First-principles data

crystal; case; theory; remark; result
amorphous GaZnO_x (Ga/Zn = 1/2); O atom (neighbours Ga at 1.89 Å (which has 4 O), Ga at 1.90 Å (5 O), Zn at 2.01 Å (4 O), Zn at 2.45 Å (5 O)), undefected host, quenched structure no. 1, broadening width 1 eV, energies corrected to reproduce the experimental peak in ZnO; LAK with a full core hole on r2SCAN geometries; "not checked against measurements; a learned potential made the glass"; "O K-edge XAS peak cross-section (1st of 3 peaks) 1.02 Mb; maximum cross-section σ_max of O K-edge absorption peak 2 of 3 0.84 Mb; O K-edge XAS peak height (absolute cross section, 3rd of 3 peaks) 0.31 Mb"
amorphous GaZnO_x (Ga/Zn = 1/1); "O atom (neighbours Ga at 1.91 Å (which has 4 O), Ga at 1.92 Å (4 O), Ga at 1.98 Å (4 O); 2.19 Å from the defect) at an O vacancy (charge +2; the missing O was bonded to 3 Ga; nearest metals Ga at 1.8 Å, Ga at 1.8 Å, Ga at 2.3 Å, Zn at 3.3 Å and Zn at 3.4 Å), broadening width 1 eV, energies corrected to reproduce the experimental peak in ZnO"; LAK with a full core hole on r2SCAN geometries; "not checked against measurements; a learned potential made the glass; includes a lasting rearrangement of the glass"; "O K-edge XAS peak cross-section (1st of 2 peaks) 1.30 Mb; maximum cross-section σ_max of O K-edge absorption peak 2 of 2 1.04 Mb"
amorphous In-Ga oxide (In:Ga = 2:1); O atom (neighbours Ga at 1.87 Å (which has 4 O), Ga at 1.95 Å (4 O), Ga at 1.97 Å (5 O), In at 2.44 Å (6 O)), defect-free, quenched sample 7, 1 eV broadening, energy scale calibrated to ZnO's measured peak; LAK with a full core hole on r2SCAN geometries; "not checked against measurements; a learned potential made the glass"; "O K-edge XAS peak cross-section (1st of 2 peaks) 0.98 Mb; maximum cross-section σ_max of O K-edge absorption peak 2 of 2 1.17 Mb"
amorphous In-Ga oxide (In:Ga = 1:5); "O atom (of a hydroxyl; neighbours Ga at 1.84 Å (which has 4 O), Ga at 1.89 Å (5 O); H at 1.027 Å; 1.03 Å from the defect) at interstitial H (charge +1; as a hydroxyl; nearest metals Ga at 2.3 Å, Ga at 2.5 Å, In at 2.8 Å, Ga at 2.8 Å and In at 3.3 Å), 1 eV broadening, energy scale calibrated to ZnO's measured peak"; r2SCAN with a full core hole; "not checked against measurements; a learned potential made the glass; includes a lasting rearrangement of the glass"; "O K-edge XAS peak cross-section (1st of 2 peaks) 0.74 Mb; maximum cross-section σ_max of O K-edge absorption peak 2 of 2 1.39 Mb"
amorphous InGaZnO4 of low density (4.75 g/cm³); O atom (neighbours Ga at 1.81 Å (which has 4 O), Ga at 1.85 Å (4 O), Zn at 1.96 Å (4 O)), defect-free, quenched sample 5, 1 eV broadening, energy scale calibrated to ZnO's measured peak; r2SCAN with half a core hole; "not checked against measurements; a learned potential made the glass"; "O K-edge XAS peak cross-section (1st of 2 peaks) 1.12 Mb; maximum cross-section σ_max of O K-edge absorption peak 2 of 2 1.23 Mb"
amorphous Ga2O3; O atom (neighbours Ga at 1.86 Å (which has 4 O), Ga at 1.89 Å (5 O), Ga at 1.92 Å (4 O)), defect-free, quenched sample 7, 1 eV broadening, energy scale calibrated to ZnO's measured peak; LAK with a full core hole on r2SCAN geometries; "not checked against measurements; a learned potential made the glass"; "O K-edge XAS peak cross-section (1st of 2 peaks) 1.20 Mb; maximum cross-section σ_max of O K-edge absorption peak 2 of 2 0.58 Mb"
amorphous In-Ga oxide (In:Ga = 3:1); O atom (neighbours Ga at 1.93 Å (which has 4 O), In at 2.14 Å (4 O), Ga at 2.22 Å (5 O), In at 2.24 Å (5 O)), defect-free, quenched sample 7, 1 eV broadening, energy scale calibrated to ZnO's measured peak; r2SCAN with a full core hole; "not checked against measurements; a learned potential made the glass"; "O K-edge XAS peak cross-section (1st of 3 peaks) 1.14 Mb; maximum cross-section σ_max of O K-edge absorption peak 2 of 3 0.89 Mb; O K-edge XAS peak height (absolute cross section, 3rd of 3 peaks) 0.75 Mb"
amorphous In-Ga-Zn oxide (In:Ga:Zn = 1:4:1); "O atom (neighbours Ga at 1.91 Å (which has 5 O), Ga at 2.02 Å (4 O), In at 2.32 Å (6 O), In at 2.35 Å (6 O); 1.75 Å from the defect) at an O vacancy (charge +2; the missing O was bonded to 3 Ga; nearest metals Ga at 1.6 Å, Ga at 2.3 Å, Ga at 3.0 Å, Ga at 3.2 Å and Ga at 3.3 Å), 1 eV broadening, energy scale calibrated to ZnO's measured peak"; LAK with a full core hole on r2SCAN geometries; "not checked against measurements; a learned potential made the glass; includes a lasting rearrangement of the glass"; "O K-edge XAS peak cross-section (1st of 5 peaks) 1.04 Mb; maximum cross-section σ_max of O K-edge absorption peak 2 of 5 0.86 Mb; O K-edge XAS peak height (absolute cross section, 3rd of 5 peaks) 0.58 Mb; cross section at the 4th of 5 maxima in the O K-edge XANES 0.63 Mb; cross section at the 5th of 5 maxima in the O K-edge XANES 0.42 Mb"
amorphous mixed oxide of indium, gallium and zinc in the atomic proportions 2:1:2; O atom (neighbours Zn at 1.91 Å (which has 4 O), Zn at 1.91 Å (4 O), In at 2.07 Å (6 O)), undefected host, quenched structure no. 7, broadening width 1 eV, energies corrected to reproduce the experimental peak in ZnO; LAK with a full core hole on r2SCAN geometries; "not checked against measurements; a learned potential made the glass"; "O K-edge XAS peak cross-section (1st of 2 peaks) 0.98 Mb; maximum cross-section σ_max of O K-edge absorption peak 2 of 2 0.35 Mb"
amorphous In-Ga oxide (In:Ga = 1:2); "O atom (neighbours Ga at 1.88 Å (which has 5 O), Ga at 2.02 Å (6 O), In at 2.17 Å (6 O), In at 2.33 Å (6 O); 2.68 Å from the defect) at an O vacancy (charge +2; the missing O was bonded to 1 In and 2 Ga; nearest metals Ga at 2.1 Å, In at 2.1 Å, Ga at 2.2 Å, Ga at 2.6 Å and Ga at 3.4 Å), 1 eV broadening, energy scale calibrated to ZnO's measured peak"; r2SCAN with a full core hole; "not checked against measurements; a learned potential made the glass; includes a lasting rearrangement of the glass"; "O K-edge XAS peak cross-section (1st of 3 peaks) 1.13 Mb; maximum cross-section σ_max of O K-edge absorption peak 2 of 3 0.63 Mb; O K-edge XAS peak height (absolute cross section, 3rd of 3 peaks) 0.65 Mb"
amorphous In-Ga-Zn oxide (In:Ga:Zn = 3:2:1); "O atom (of a hydroxyl; neighbours In at 2.20 Å (which has 6 O), In at 2.21 Å (5 O); H at 1.002 Å; 1.0 Å from the defect) at interstitial H (charge +1; as a hydroxyl; nearest metals In at 2.4 Å, In at 2.6 Å, Ga at 3.0 Å, In at 3.1 Å and In at 3.3 Å), 1 eV broadening, energy scale calibrated to ZnO's measured peak"; r2SCAN with half a core hole; "not checked against measurements; a learned potential made the glass"; "O K-edge XAS peak cross-section (1st of 2 peaks) 0.97 Mb; maximum cross-section σ_max of O K-edge absorption peak 2 of 2 1.31 Mb"
amorphous mixed oxide of indium, gallium and zinc in the atomic proportions 2:1:3; "O atom (neighbours Zn at 1.93 Å (which has 4 O), Zn at 1.96 Å (4 O), Zn at 2.00 Å (4 O), In at 2.29 Å (5 O); 2.48 Å from the defect) at an O vacancy (charge +2; the missing O was bonded to 1 In, 1 Ga and 2 Zn; nearest metals Zn at 2.1 Å, Zn at 2.1 Å, In at 2.4 Å, Ga at 2.6 Å and In at 3.0 Å), broadening width 1 eV, energies corrected to reproduce the experimental peak in ZnO"; r2SCAN with a full core hole; "not checked against measurements; a learned potential made the glass"; "O K-edge XAS peak cross-section (1st of 2 peaks) 1.14 Mb; maximum cross-section σ_max of O K-edge absorption peak 2 of 2 0.56 Mb"
amorphous GaZnO_x (Ga/Zn = 2/1); "O atom (of a hydroxyl; neighbours Ga at 1.89 Å (which has 4 O), Ga at 1.89 Å (4 O); H at 1.048 Å; 1.05 Å from the defect) at interstitial H (charge +1; as a hydroxyl; nearest metals Ga at 2.2 Å, Ga at 2.3 Å, Ga at 2.6 Å, Ga at 2.8 Å and Ga at 3.4 Å), broadening width 1 eV, energies corrected to reproduce the experimental peak in ZnO"; LAK with a full core hole on r2SCAN geometries; "not checked against measurements; a learned potential made the glass"; "O K-edge XAS peak cross-section (1st of 2 peaks) 1.12 Mb; maximum cross-section σ_max of O K-edge absorption peak 2 of 2 1.17 Mb"
amorphous mixed oxide of indium, gallium and zinc in the atomic proportions 2:3:1; "O atom (neighbours Zn at 1.92 Å (which has 4 O), Ga at 1.95 Å (4 O), In at 2.19 Å (5 O), In at 2.46 Å (6 O); 2.85 Å from the defect) at an O vacancy (charge 0; the missing O was bonded to 1 In and 2 Ga; nearest metals Ga at 1.6 Å, In at 1.7 Å, Ga at 2.2 Å, Zn at 2.9 Å and In at 3.1 Å), broadening width 1 eV, energies corrected to reproduce the experimental peak in ZnO"; LAK with a full core hole on r2SCAN geometries; "not checked against measurements; a learned potential made the glass"; "O K-edge XAS peak cross-section (1st of 3 peaks) 1.23 Mb; maximum cross-section σ_max of O K-edge absorption peak 2 of 3 0.85 Mb; O K-edge XAS peak height (absolute cross section, 3rd of 3 peaks) 0.55 Mb"
amorphous GaZnO_x (Ga/Zn = 1/5); "O atom (neighbours Ga at 1.80 Å (which has 3 O), Ga at 1.86 Å (4 O), Zn at 1.99 Å (4 O); 2.76 Å from the defect) at an O vacancy (charge +2; the missing O was bonded to 2 Ga and 1 Zn; nearest metals Ga at 2.1 Å, Zn at 2.6 Å, Zn at 3.0 Å, Ga at 3.3 Å and Zn at 3.4 Å), broadening width 1 eV, energies corrected to reproduce the experimental peak in ZnO"; r2SCAN with a full core hole; "not checked against measurements; a learned potential made the glass"; "O K-edge XAS peak cross-section (1st of 2 peaks) 0.70 Mb; maximum cross-section σ_max of O K-edge absorption peak 2 of 2 1.06 Mb"
amorphous In-Ga-Zn oxide (In:Ga:Zn = 1:3:2); O atom (neighbours Zn at 1.89 Å (which has 4 O), Zn at 1.98 Å (4 O), In at 2.04 Å (5 O)), defect-free, quenched sample 8, 1 eV broadening, energy scale calibrated to ZnO's measured peak; r2SCAN with half a core hole; "not checked against measurements; a learned potential made the glass"; "O K-edge XAS peak cross-section (1st of 3 peaks) 0.99 Mb; maximum cross-section σ_max of O K-edge absorption peak 2 of 3 0.77 Mb; O K-edge XAS peak height (absolute cross section, 3rd of 3 peaks) 1.00 Mb"
amorphous In-Zn oxide (In:Zn = 2:1); "O atom (neighbours Zn at 1.92 Å (which has 3 O), In at 2.06 Å (6 O), In at 2.09 Å (4 O); 2.63 Å from the defect) at an O vacancy (charge +2; the missing O was bonded to 3 In; nearest metals In at 2.4 Å, In at 2.5 Å, Zn at 2.8 Å, In at 3.2 Å and In at 3.4 Å), 1 eV broadening, energy scale calibrated to ZnO's measured peak"; r2SCAN with half a core hole; "not checked against measurements; a learned potential made the glass"; "O K-edge XAS peak cross-section (1st of 2 peaks) 1.19 Mb; maximum cross-section σ_max of O K-edge absorption peak 2 of 2 0.70 Mb"
amorphous InZnO_x (In/Zn = 5/1); "O atom (of a hydroxyl; neighbours In at 2.10 Å (which has 4 O), In at 2.29 Å (6 O), In at 2.38 Å (6 O); H at 1.002 Å; 1.0 Å from the defect) at interstitial H (charge +1; as a hydroxyl; nearest metals In at 2.5 Å, In at 2.7 Å, In at 2.8 Å, In at 2.8 Å and In at 2.9 Å), broadening width 1 eV, energies corrected to reproduce the experimental peak in ZnO"; LAK with a full core hole on r2SCAN geometries; "not checked against measurements; a learned potential made the glass"; "O K-edge XAS peak cross-section (1st of 2 peaks) 0.71 Mb; maximum cross-section σ_max of O K-edge absorption peak 2 of 2 1.41 Mb"
amorphous GaZnO_x (Ga/Zn = 5/1); O atom (neighbours Ga at 1.85 Å (which has 4 O), Ga at 1.92 Å (5 O), Zn at 2.02 Å (4 O)), undefected host, quenched structure no. 8, broadening width 1 eV, energies corrected to reproduce the experimental peak in ZnO; r2SCAN with a full core hole; "not checked against measurements; a learned potential made the glass"; "O K-edge XAS peak cross-section (1st of 2 peaks) 1.40 Mb; maximum cross-section σ_max of O K-edge absorption peak 2 of 2 0.77 Mb"